Computed values

[DFT-r2SCAN] tantalum trialuminide (space group I4/mmm, No. 139), D0₂₂, equal triaxial tensile loading (remark: not checked against measurements): ideal hydrostatic tensile strength (first peak of the true stress) = 24.6 GPa, engineering mean linear strain at the peak stress = 16 %, ratio of the ideal strength to the triaxial modulus 3B = 0.057